Calculated properties

When Y2Rh3In5 (space group Cmc21) is calculated with r²SCAN+rVV10, the ρ is 8.51 g/cc, the energy relative to competing phases is 34 meV/atom, the cohesive energy is 4.60 eV/atom and the D(EF) is 0.51 per eV per atom.
When rock-salt magnesium monosulfide (100) (space group Fm3̄m, #225) is calculated with r2SCAN meta-GGA, the IP is 5.72 eV.
When rhombohedral BaSr₂Au₂ (21̄1̄6) (space group R3̄, #148) is calculated with r2SCAN meta-GGA, the work function φ is 2.52 eV.
We ran Boltzmann transport with scattering in proportion to the density of states (r²SCAN's bands fitted to HSE06's, with spin-orbit coupling) on triclinic BiZn₂VO₆ (space group P1̄, #2) (temperature: 600, bands: hse06, doping: 19) and found that its thermopower at n = 10¹⁹ cm⁻³ and T = 600 K with a scattering rate proportional to the density of states is -571 μV K⁻¹ and its Seebeck coefficient α at nh = 10¹⁹ cm⁻³ and T = 600 K with relaxation time τ ∝ 1/DOS is 476 μV K⁻¹.